DFT results

Al$_{3}$AsGa$_{2}$P$_{4}$ [Imm2] by MS1 (remark: doubtful) -> average electron effective mass 0.39 m_0
titanium vanadium germanide Ti$_{4}$VGe$_{3}$ [I4/mcm], (101) surface, 8.8-Å-thick slab by DFT (LDA) -> computed band gap 0.00 eV
Y3VO6 [R-3] by hybrid DFT (HSE06) (remark: doubtful) -> computed largest gap near E$_{F}$ 3.011 eV
CaGe$_{8}$Mg$_{3}$O$_{20}$ [Pm] by DFT-PBEsol -> average electron effective mass 0.30 m_0